First-principles data

DFT-r2SCAN run on Au3MgSr2Ge4 (P-4m2, #115) finished: volume per atom = 21.7 A^3/atom